DFT results

Formula; Space group; System; Theory; Result
Hg2Zn4Se3Te3; P3m1, trigonal; -; Stillinger-Weber (force field); V/N 27.1 Å^3/atom
LiThNSe; R-3m, rhombohedral; under +2.25% shear between [11-20] and [1-100]; PBE0-1/3; lowest optical phonon frequency at Γ (imaginary shown as negative) 85.26 cm^-1
Zr3Ge3N8; R-3m, rhombohedral; -; r²SCAN; "mass per unit volume 6.030 g/cm^3; mean NN distance 2.047 Å; a-axis lattice constant 6.100 Å; c-axis length 15.47 Å; mean first-shell distance at the Zr site 2.119 Å"
zirconium nickel silicide Zr2NiSi2; P4/mbm, tetragonal; -; PBEsol+DMFT; "maximum dynamically screened moment of a d shell in the paramagnetic state 0.043 μ_B; largest unscreened (instantaneous) d-shell local moment 1.023 μ_B; effective mass enhancement 1.097"